Simulation summary

- β-GaSe [P63/mmc], sheet, 3 layers: PET-MAD-S 1.6+D3(BJ) (machine-learned potential) cleavage energy 0.31 J m-2
- WMoSe4 [C2/m], sheet, 2 layers: r2SCAN+D3(BJ) cleavage energy 0.47 J m-2
- HfSe8Sn3 [P2/m, #10], two-dimensional (2D) nanosheet, 2 ML: PBE+D3(BJ) cleavage energy 0.38 J m-2
- SnSSe [P3m1], sheet, 5 layers: PET-OMAD-S+D3(BJ) (machine-learned potential) cleavage energy 0.57 J m-2